* YAg2Ga2 (I4/mmm, no. 139): DFT-r2SCAN 4p-projected electron count per Ga site in the occupied bands 2.6, centroid of the occupied Ga 4p PDOS (EF = 0) -2.67 eV
* K2Sc2SnO6 (C2/m, no. 12): DFT-r2SCAN 5p-projected electron count per Sn site in the occupied bands 0.9, normalized first moment of the occupied Sn 5p projected density of states about the VBM -3.12 eV, 2p-projected electron count per O site in the occupied bands 5.1, normalized first moment of the occupied O 2p projected density of states about the VBM -1.45 eV
* RbNa3WO5 (C2/m, no. 12): DFT-r2SCAN 4p-projected electron count per Rb site in the occupied bands 6.0, normalized first moment of the occupied Rb 4p projected density of states about the VBM -9.26 eV, 5d-projected electron count per W site in the occupied bands 3.2, normalized first moment of the occupied W 5d projected density of states about the VBM -3.79 eV, 2p-projected electron count per O site in the occupied bands 5.0, normalized first moment of the occupied O 2p projected density of states about the VBM -1.88 eV
* Ta2CoIrSn2 (Pm, no. 6): DFT-r2SCAN 5d-projected electron count per Ta site in the occupied bands 3.9, normalized first moment of the occupied Ta 5d projected density of states about the VBM -2.08 eV, 3d-projected electron count per Co site in the occupied bands 8.0, normalized first moment of the occupied Co 3d projected density of states about the VBM -1.54 eV, 5d-projected electron count per Ir site in the occupied bands 8.0, normalized first moment of the occupied Ir 5d projected density of states about the VBM -3.13 eV
* Na2Li(NH2)3 (P4_2/m, no. 84): DFT-r2SCAN 2p-projected electron count per N site in the occupied bands 4.5, normalized first moment of the occupied N 2p projected density of states about the VBM -2.59 eV, 1s-projected electron count per H site in the occupied bands 0.4, normalized first moment of the occupied H 1s projected density of states about the VBM -5.83 eV
* FeCo2Ir (P4/mmm, no. 123): DFT-r2SCAN 3d-projected electron count per Fe site in the occupied bands 6.6, centroid of the occupied Fe 3d PDOS (EF = 0) -3.21 eV, 3d-projected electron count per Co site in the occupied bands 7.7, centroid of the occupied Co 3d PDOS (EF = 0) -2.77 eV, 5d-projected electron count per Ir site in the occupied bands 8.2, centroid of the occupied Ir 5d PDOS (EF = 0) -3.26 eV
* SmMo2SbO9 (C2/c, no. 15): DFT-r2SCAN 5d-projected electron count per Sm site in the occupied bands 1.1, normalized first moment of the occupied Sm 5d projected density of states about the VBM -3.39 eV, 4d-projected electron count per Mo site in the occupied bands 3.4, normalized first moment of the occupied Mo 4d projected density of states about the VBM -4.24 eV, 5s-projected electron count per Sb site in the occupied bands 1.5, normalized first moment of the occupied Sb 5s projected density of states about the VBM -5.63 eV
* Zr4ZnAlN2 (P-6m2, no. 187): DFT-r2SCAN 2p-projected electron count per N site in the occupied bands 4.0, centroid of the occupied N 2p PDOS (EF = 0) -5.21 eV
* YMg2Ga9 (P4/mmm, no. 123): DFT-r2SCAN 4d-projected electron count per Y site in the occupied bands 2.4, centroid of the occupied Y 4d PDOS (EF = 0) -2.78 eV, 4s-projected electron count per Ga site in the occupied bands 1.2, centroid of the occupied Ga 4s PDOS (EF = 0) -5.85 eV, 4p-projected electron count per Ga site in the occupied bands 2.1, centroid of the occupied Ga 4p PDOS (EF = 0) -3.72 eV
* Zr2C (P-3m1, no. 164): DFT-r2SCAN 4d-projected electron count per Zr site in the occupied bands 2.9, centroid of the occupied Zr 4d PDOS (EF = 0) -2.29 eV, 2p-projected electron count per C site in the occupied bands 3.3, centroid of the occupied C 2p PDOS (EF = 0) -3.36 eV
* RbCo2RhCl8 (R-3, no. 148): r2SCAN+U+rVV10 3p-projected electron count per Cl site in the occupied bands 5.5, normalized first moment of the occupied Cl 3p projected density of states about the VBM -2.45 eV
* La2Ni2SbAs (P-6m2, no. 187): DFT-r2SCAN 5d-projected electron count per La site in the occupied bands 2.1, centroid of the occupied La 5d PDOS (EF = 0) -2.64 eV, 4f-projected electron count per La site in the occupied bands 0.2, centroid of the occupied La 4f PDOS (EF = 0) -1.79 eV, 3d-projected electron count per Ni site in the occupied bands 9.0, centroid of the occupied Ni 3d PDOS (EF = 0) -1.68 eV